DFT results

crystal, space group, system, theory, remark, result
orthorhombic Hf₃CuO (hafnium copper oxide), Cmcm, (010) slab, r²SCAN, "on (010), next to Cu and Hf", dissociation barrier of adsorbed N₂ (r2SCAN) 0.09 eV; r²SCAN transition state energy for dissociative chemisorption of N₂ -3.288 eV
Ba3Al5, P63/mmc, (0001) surface, r²SCAN, "on (0001), next to Al and Ba", dissociation barrier of adsorbed N₂ (r2SCAN) 0.31 eV